First-principles data

r2SCAN on HSE06 geometries gives gold on a lattice site neighboring bismuth on a lattice site in c-Si (charge -1, spin 1/2, about C1 symmetry, nucleus: Si with 3 Si at 2.32 Å and 1 Au at 2.35 Å, 4.13 Å from the atom with the most spin) a spin-up minus spin-down electron count in the atom's Voronoi cell of 0.009 electrons.
HSE06 hybrid DFT gives carbon substituting for oxygen neighboring strontium substituting for hafnium in Hf1 O4 Zr1 (space group Pc, monoclinic) (polar orthorhombic phase, Hf and Zr in alternate (001) planes, charge +1, spin 1/2, on the O site with 2 Hf and 2 Zr at a mean 2.19 Å, about C1 symmetry, nucleus: O with 1 C at 1.39 Å, 2 Hf at 2.18 to 2.34 Å and 1 Zr at 2.31 Å, 1.39 Å from the atom with the most spin) (remark: this charge is never the stable one) a spin-up minus spin-down p occupation in the atom's PAW sphere of 0.055 electrons.